Simulation summary

Formula & System & Functional & Remark & Average interatomic distance in the bonds that stretch [Å] \\
\hline
OH-terminated α-cristobalite SiO2(101) with 4.9 single Si-OH groups per nm² & band of the Ge-O stretch of OH bonded to Ge (mixed with the Ge-O stretch of O bonded to Ge and Hf; the higher in wavenumber of 2 such; one mode per cell) at the reacting site after the step Ge-O-H* + Hf(NMe2)4 → Ge-O-Hf(NMe2)3* + HNMe2 (earlier: GeCl4 binds at O-H and loses Cl as HCl, then H2O replaces the grafted group's Cl with OH, releasing HCl (three times)), 1.6 nm² cell & rev-vdW-DF2 & the product may have lower forms & 1.754 \\